Within DFT-HSE06, LiSiO(OH)3 [Pc] is found to have a theoretical energy band gap of 7.00 eV.